First-principles data

formula  system  method  remark  average segregation energy per solute atom (reference: most stable site in bulk Rh, negative if bound) [eV]
O at the (3 -4 0)/(2 -11 10) Σ75 asymmetric GB (52.2°) of fcc Rh  lowest configuration found in the search, areal density 1.85 solute atoms/nm²  DFT-PBEsol  not checked against measurements; the solute changed the boundary's structure  -1.96